DFT-r2SCAN run on Y₅GaAl₄ in P4/mmm, (110) face, thickness t = 5.0 Å finished: mean nearest-neighbour (NN) spacing = 3.095 Å, slab thickness d between the centres of the outermost atoms = 3.383 Å, closest atom–atom distance = 3.084 Å
DD-RSH-CAM run on Ba₆Mg₆As₅PH₆ in P31m finished: calculated energy band gap = 2.56 eV
HISS run on Fr₂MgF₄ in I4/mmm, (100) face, thickness t = 6.3 Å (remark: doubtful: it includes the strain energy of another functional's geometry) finished: surface formation energy = 0.34 J/m²
PET-OMat-S (machine-learned potential) run on Ba₂IrCu in R3m finished: average volume per atom = 36.0 Å3/atom